Computed values

| formula | symmetry | functional | remark | energy of mixing from Au and Na in the Im-3m structure [meV/atom] |
|---|---|---|---|---|
| NaAu3 | Fm-3m, No. 225 | DFT-PBEsol | doubtful: the cell and its end members may not have kept one structure | -113.4 |
| Na3Au | Fm-3m, No. 225 | DFT-r2SCAN | doubtful: the cell and its end members may not have kept one structure | -188.4 |